With MS0, we obtain for MnMg2IBr5 in Cm (no spin) (remark: doubtful: it includes the strain energy of another functional's geometry) an energy relative to the FM-initialized state of 2326 meV per Mn atom.